Task: estimate the DFT (r2SCAN) result for BiPt2K (space group P63/mmc, hexagonal).
Answer: density 9.30 g/cm³, cohesive energy per atom 3.78 eV per atom and electronic density of states at the Fermi level N(EF) 0.68 per eV per atom

Q: What does DFT (r2SCAN) give for Gd4O4Se3 (space group Amm2, orthorhombic)?
A: The density is 7.52 g/cm³, the signed distance to the hull of all other phases (positive above) is -8 meV per atom and the cohesive energy per atom is 6.23 eV per atom.
Experimentally, Gd4O4Se3 (phase not stated) has a density of 7.35 g/cm³ (directly measured density).